Calculated properties

According to r²SCAN+D4, V2O5 [Pnma] has a crystal density of 3.44 g cm⁻³ and an E_compound − E_competing phases of 28 meV per atom. Measurements on V2O5 (shcherbinaite, Pmmn) find a density of 3.36 g/cm³ (synthetic).

According to r²SCAN, Pt4Zn3Al [I4/mmm, tetragonal] has a crystal density of 14.69 g cm⁻³, an E_compound − E_competing phases of 2 meV per atom, an atomization energy per atom of 4.60 eV atom⁻¹ and a DOS at the Fermi level of 0.19 per eV per atom.

According to r²SCAN, Na2Au [I4/mcm, tetragonal] has a crystal density of 5.43 g cm⁻³, an E_compound − E_competing phases of -14 meV per atom, an atomization energy per atom of 2.14 eV atom⁻¹ and a DOS at the Fermi level of 0.29 per eV per atom.

At the r²SCAN level, MgPt2Al [P4/mmm] shows a crystal density of 12.24 g cm⁻³, an E_compound − E_competing phases of -2 meV per atom, an atomization energy per atom of 5.19 eV atom⁻¹ and a DOS at the Fermi level of 0.24 per eV per atom.

According to r²SCAN+rVV10, Sc2GeTe4 [C2/m, monoclinic] has a crystal density of 5.42 g cm⁻³, an E_compound − E_competing phases of 52 meV per atom and an atomization energy per atom of 4.21 eV atom⁻¹.

At the r²SCAN+rVV10 level, CuCoS2 [R3m, rhombohedral] shows a crystal density of 5.35 g cm⁻³, an E_compound − E_competing phases of 56 meV per atom and an atomization energy per atom of 4.23 eV atom⁻¹.

At the r²SCAN level, Ca5Ti2N6 [C2/c, monoclinic] shows a crystal density of 3.04 g cm⁻³, an E_compound − E_competing phases of 71 meV per atom and an atomization energy per atom of 5.10 eV atom⁻¹.

According to r²SCAN, B2 ZrCo [Pm-3m] has a crystal density of 7.55 g cm⁻³, an atomization energy per atom of 5.53 eV atom⁻¹ and a DOS at the Fermi level of 0.525 per eV per atom. As measured, ZrCo (Pm-3m) has a density of 7.7 g/cm³.

At the r²SCAN level, Sr2NbN3 [C2/c, monoclinic] shows a crystal density of 4.85 g cm⁻³, an E_compound − E_competing phases of -203 meV per atom and an atomization energy per atom of 5.36 eV atom⁻¹.

At the r²SCAN level, Ga2AlAsTe3 [Cm, monoclinic] shows a crystal density of 5.11 g cm⁻³, an E_compound − E_competing phases of 30 meV per atom and an atomization energy per atom of 3.15 eV atom⁻¹.

According to r²SCAN, cubic antiperovskite MgNi3C has a crystal density of 6.52 g cm⁻³, an E_compound − E_competing phases of 55 meV per atom, an atomization energy per atom of 4.75 eV atom⁻¹ and a DOS at the Fermi level of 0.96 per eV per atom.

At the r²SCAN level, Pd15PtBi4 [P4/mmm, tetragonal] shows a crystal density of 13.00 g cm⁻³, an E_compound − E_competing phases of 15 meV per atom, an atomization energy per atom of 4.01 eV atom⁻¹ and a DOS at the Fermi level of 0.37 per eV per atom.

At the r²SCAN level, Hf2VFeAl2 [Cmcm] shows a crystal density of 8.70 g cm⁻³, an E_compound − E_competing phases of 46 meV per atom, an atomization energy per atom of 5.23 eV atom⁻¹ and a DOS at the Fermi level of 0.72 per eV per atom.

At the r²SCANh level, Sr16CrGe15O48 [Fm-3m, cubic] shows a crystal density of 6.31 g cm⁻³ and an E_compound − E_competing phases of 79 meV per atom.

At the r²SCAN level, Zr36C18O12N [C2/m, monoclinic] (NM calculation) shows a crystal density of 6.77 g cm⁻³, an atomization energy per atom of 7.39 eV atom⁻¹ and a DOS at the Fermi level of 0.299 per eV per atom.

At the r²SCAN level, Ca2PtSi [P21/m, monoclinic] shows a crystal density of 5.13 g cm⁻³, an E_compound − E_competing phases of 46 meV per atom, an atomization energy per atom of 4.48 eV atom⁻¹ and a DOS at the Fermi level of 0.33 per eV per atom.